SiBrN(CH$_3$)$_2$(a) → N(CH$_3$)$_2$(a) + SiBr(a) at the Si-terminated Mo$_5$Si$_3$(110) surface was studied in RPBE//rev-vdW-DF2, where its activation barrier from the adsorbed reactant equals 0.95 eV.
Within rev-vdW-DF2, the reaction N(CH3)3* → CH3N(CH2)CH3* + H* on Al-terminated D023-ZrAl3(110) (remark: this method missed its lab check) is found to have an activation barrier from the adsorbed reactant of 1.46 eV and an energy of the transition state relative to the gas-phase reactant of 0.31 eV.
the reaction Hacac* → acac* + H* on Al/Cu-terminated η2-CuAl(001) (axes b < c < a) (Hacac: acetylacetone (enol), acac: acetylacetonate) was studied in rev-vdW-DF2 (remark: this method missed its lab check; the surface itself rearranges), where its activation barrier from the adsorbed reactant equals 0.79 eV and its energy of the transition state relative to the gas-phase reactant equals -1.60 eV.
the reaction AlH3(N(CH3)3)* → AlH3* + N(CH3)3* on Mo(110) precovered with 2.3 acac per nm² (1.75 nm² cell, acac: acetylacetonate) was studied in r2SCAN+rVV10//rev-vdW-DF2 (remark: the same calculation in rev-vdW-DF2 missed its lab check on clean surfaces' barriers; it may split as it lands; the layer has a lower arrangement that the search missed; only an estimate, as no saddle converged), where its activation barrier from the adsorbed reactant equals 1.57 eV.
SiH$_3$N(CH$_3$)$_2$* dissociation to N(CH$_3$)$_2$* and SiH$_3$* on the Si-terminated TaSi$_2$(10$\bar{1}$2) surface at a precoverage of 7.9 Cl nm⁻² (1.53 nm² surface supercell) was studied in RPBE//rev-vdW-DF2 (remark: the surface itself rearranges; the layer rearranges into a higher form than its reference, and a lower one may exist; an adsorbed state may be short-lived; it may split as it lands; the layer has a lower arrangement that the search missed; may include a further rebuilding of the surface; the reactant is unbound in this method, so this means little), where its activation barrier from the adsorbed reactant equals 0.67 eV.
the elementary step Si$_2$Cl$_6$* → SiCl$_2$SiCl$_3$* + Cl* on the Si-terminated (10$\bar{1}$2) surface of NbSi$_2$ at a preadsorbed Si coverage of 13.7 nm⁻² (1.53 nm² surface supercell) was studied in RPBE//rev-vdW-DF2 (remark: the layer has a lower arrangement that the search missed; the reactant is unbound in this method, so this means little), where its activation barrier from the adsorbed reactant equals 0.54 eV.
the reaction Mo(N(CH3)2)4* → Mo(CH3NCH2)(N(CH3)2)3* + H* on Si-terminated tetragonal MoSi2(112) precovered with 19.4 Mo per nm² (1.65 nm² surface supercell) was studied in RPBE//rev-vdW-DF2, where its activation barrier from the adsorbed reactant equals 0.49 eV and its energy of the transition state relative to the gas-phase reactant equals -1.54 eV.
SiCl$_3$OC(CH$_3$)(CHC(CH$_3$)(O))* → acac* + SiCl$_3$* on Co/Si-terminated CoSi$_2$(110) (acac: acetylacetonate) was studied in RPBE//rev-vdW-DF2 (remark: a lower, chelated state may have been missed; only an estimate, as no saddle converged; the reactant is unbound in this method, so this means little), where its activation barrier from the adsorbed reactant equals 0.73 eV.